With r2SCAN meta-GGA, we obtain for a V_O–NH complex near the o-HfO₂(100)/a-SiO₂ interface (in orthorhombic HfO₂, 0.7 Å from interface 1) (remark: one site in one model; a metastable level in HSE06; the passivant doesn't stay bonded at the defect; includes a wider rearrangement of the stack; its depth differs with its charge; the same calculation in HSE06 missed its lab check) an E(+5/+4) − Ev, orthorhombic HfO₂ of 0.74 eV.

Calculations on an O vacancy near the interface of orthorhombic HfO2(100) on amorphous Al2O3 (3.9 Å into the amorphous Al2O3 from interface 2, at a site bonded to 3 Al) with r2SCAN meta-GGA (remark: one site in one model; a metastable level in HSE06; a nearby site is lower; a lower state of another sort isn't counted; includes a wider rearrangement of the stack; not converged with the cell's size; a lower structure may be missing; the same calculation in HSE06 missed its lab check) yield an E(+2/+1) − Ev, orthorhombic HfO₂ of 3.85 eV.